Q: What does r2SCAN meta-GGA give for the (100) face of CaLa2Ni2 (Cmmm, No. 65) (film 4.1 angstroms in thickness)?
A: The surface energy σ is 0.80 J/m2.